DFT results

The (112̄0) surface plane of SrYAu₂Zn₂ in P3̄m1 (4.5 Å thin film) was studied in vdW-DF2 (remark: doubtful), where its density of electronic states g(E) within roughly 0.2 eV on either side of the Fermi level equals 0.862 states/eV per atom.
The (010) surface of Ti2Ni2GeSi in Pmc21 (21.1 Å film) was studied in r2SCAN-L, where its density of electronic states g(E) within roughly 0.2 eV on either side of the Fermi level equals 0.533 states/eV per atom.
Within optB88-vdW, the (100) surface of TaNb3Mo in P-1 (10.3 Å film) is found to have a density of electronic states g(E) within roughly 0.2 eV on either side of the Fermi level of 1.065 states/eV per atom.
Within DFT-PBEsol, the (110) surface plane of Mg₂Sc₃Ni₂ in Cmmm (7.2 Å thin film) is found to have a density of electronic states g(E) within roughly 0.2 eV on either side of the Fermi level of 1.243 states/eV per atom, a degree of spin polarisation around EF of 5.80 % and a largest on-site spin moment of 0.241 μ_B.
The (110) surface plane of Sr₂Pd₂Zn₃ in C2/m (11.4 Å thin film) was studied in DFT (r2SCAN), where its density of electronic states g(E) within roughly 0.2 eV on either side of the Fermi level equals 0.463 states/eV per atom.
The (112̄0) surface plane of Ti₂GaN in R3m (7.4 Å thin film) was studied in DFT (r2SCAN), where its density of electronic states g(E) within roughly 0.2 eV on either side of the Fermi level equals 0.704 states/eV per atom.
The (001) surface plane of WNiSi in Pnma (10.4 Å thin film) was studied in hybrid DFT (HSE06), where its density of electronic states g(E) within roughly 0.2 eV on either side of the Fermi level equals 0.421 states/eV per atom.
The (100) surface plane of TiVN in P4/nmm (4.5 Å thin film) was studied in DFT (r2SCAN), where its density of electronic states g(E) within roughly 0.2 eV on either side of the Fermi level equals 0.582 states/eV per atom.
Within DFT (r2SCAN), a (110)-cut slab of AgIn₅ (≈9-Å-thick layer) (remark: doubtful) is found to have a density of electronic states g(E) within roughly 0.2 eV on either side of the Fermi level of 0.407 states/eV per atom.
Ti6N2O in P-31m was studied in vdW-DF3-opt2, where its density of electronic states g(E) within roughly 0.2 eV on either side of the Fermi level equals 0.897 states/eV per atom.
The (110) surface plane of Sc₂CuSe in Cmcm (10.8 Å thin film) was studied in hybrid DFT (HSE06), where its density of electronic states g(E) within roughly 0.2 eV on either side of the Fermi level equals 0.464 states/eV per atom.
The (110) surface plane of Mg₃IrCu in Cmcm (8.6 Å thin film) was studied in MVS (remark: doubtful), where its density of electronic states g(E) within roughly 0.2 eV on either side of the Fermi level equals 0.341 states/eV per atom.
A (010)-cut slab of TiNi₅ (≈10-Å-thick layer) was studied in DFT (r2SCAN), where its density of electronic states g(E) within roughly 0.2 eV on either side of the Fermi level equals 1.071 states/eV per atom.
Within TM, a (001)-cut slab of TaPd₂ (thickness of about 12 Å, with substitution of the outermost Pd by Pt) is found to have a density of electronic states g(E) within roughly 0.2 eV on either side of the Fermi level of 0.739 states/eV per atom.
The (010) surface of PtCu2Al in C2/m (8.3 Å film) was studied in DFT (r2SCAN) (remark: doubtful), where its density of electronic states g(E) within roughly 0.2 eV on either side of the Fermi level equals 0.367 states/eV per atom.
Within HISS, a (100)-cut slab of Nb₃W₄Mo₄ (film thickness ~14 Å, plane indexed on the ordered lattice, Ta replacing the outermost W atoms) is found to have a density of electronic states g(E) within roughly 0.2 eV on either side of the Fermi level of 0.690 states/eV per atom.
Within DFT (r2SCAN), the (001) surface plane of LaIrIn₄ in Pmma (14.9 Å thin film) is found to have a density of electronic states g(E) within roughly 0.2 eV on either side of the Fermi level of 0.399 states/eV per atom.
The (110) surface of Pt2Pd in I4/mmm (3.9 Å film) was studied in r2SCAN+D3(BJ)-ATM (remark: doubtful), where its density of electronic states g(E) within roughly 0.2 eV on either side of the Fermi level equals 1.745 states/eV per atom.
YPt₂Al in R3̄m was studied in rev-vdW-DF2, where its density of electronic states g(E) within roughly 0.2 eV on either side of the Fermi level equals 0.479 states/eV per atom and its mean magnitude of the group velocity on the Fermi surface equals 6.284 10⁵ m/s.
The (110) surface plane of Sc₂ZrPd in P4/mmm (11.6 Å thin film) was studied in WC, where its density of electronic states g(E) within roughly 0.2 eV on either side of the Fermi level equals 1.180 states/eV per atom.
Within hybrid DFT (HSE06), Zr₄CoPt in I422 is found to have a density of electronic states g(E) within roughly 0.2 eV on either side of the Fermi level of 0.962 states/eV per atom.
Within DFT (LDA), LaCuNiGe2 in P4/nmm is found to have a density of electronic states g(E) within roughly 0.2 eV on either side of the Fermi level of 0.447 states/eV per atom.
Within DFT (r2SCAN), Hf2N in Pnnm is found to have a density of electronic states g(E) within roughly 0.2 eV on either side of the Fermi level of 0.387 states/eV per atom.
The (112̄0) surface plane of YHfN₂ in R3̄m (8.2 Å thin film) was studied in DFT (r2SCAN), where its density of electronic states g(E) within roughly 0.2 eV on either side of the Fermi level equals 0.441 states/eV per atom.
The (11-20) surface of Ba2NiCu in R3m (4.3 Å film) was studied in DFT (r2SCAN), where its density of electronic states g(E) within roughly 0.2 eV on either side of the Fermi level equals 0.961 states/eV per atom.
Within DFT-PBEsol, PtPd₄Cu₄ in I4/mmm is found to have a density of electronic states g(E) within roughly 0.2 eV on either side of the Fermi level of 0.818 states/eV per atom, a polycrystalline shear modulus in the Voigt-Reuss-Hill approximation of 59.56 GPa, an E_VRH of 162.2 GPa, an elastic constant C11 of 301.1 GPa, an elastic constant C12 of 121.5 GPa and an elastic constant C13 of 172.1 GPa.
A (010)-cut slab of MgNi₅ (thickness of about 11 Å, with substitution of the outermost Ni by Au) was studied in hybrid DFT (HSE06), where its density of electronic states g(E) within roughly 0.2 eV on either side of the Fermi level equals 0.319 states/eV per atom, its degree of spin polarisation around EF equals -20.93 % and its largest on-site spin moment equals 0.898 μ_B.
Within DFT (r2SCAN), a (110)-cut slab of BaCa₂Mg (thickness ≈ 12 Å, indices referred to the ordered cell) is found to have a density of electronic states g(E) within roughly 0.2 eV on either side of the Fermi level of 1.221 states/eV per atom.
A (112̄0)-cut slab of CaPtAl₂ (film thickness ~9 Å, plane indexed on the ordered lattice, In replacing the outermost Al atoms) was studied in hybrid DFT (HSE06), where its density of electronic states g(E) within roughly 0.2 eV on either side of the Fermi level equals 0.421 states/eV per atom.
Within DFT (r2SCAN), Hf₅Zn₃ in P4/mmm is found to have a density of electronic states g(E) within roughly 0.2 eV on either side of the Fermi level of 0.582 states/eV per atom.
Within DFT-PBEsol, the (10-11) surface of LaAl2C2 in P-3m1 (11.0 Å film) is found to have a density of electronic states g(E) within roughly 0.2 eV on either side of the Fermi level of 0.261 states/eV per atom.
Within optPBE-vdW, the (100) surface plane of CeNi₂As₂ in P4/nmm (8.3 Å thin film) is found to have a density of electronic states g(E) within roughly 0.2 eV on either side of the Fermi level of 1.807 states/eV per atom.